Q: What does r²SCAN give for VMo14Cr (P4/mmm, no. 123)?
A: The average Bader volume of V is 10.7 Å³, the average Bader volume of Mo is 15.8 Å³ and the average Bader volume of Cr is 12.0 Å³.